- Sn substituting for Cu at the (211) twin boundary in θ-CuAl2, 2.71 solute atoms per nm²: r2SCAN (remark: may include another fault beside the boundary; a lower, rearranged form isn't counted) shortest Sn–Cu interatomic distance 2.54 angstrom, shortest Sn–Al interatomic distance 2.75 angstrom, tin solute charge by Bader partitioning -1.02 e, GB expansion along the plane normal, referenced to the clean GB 0.39 angstrom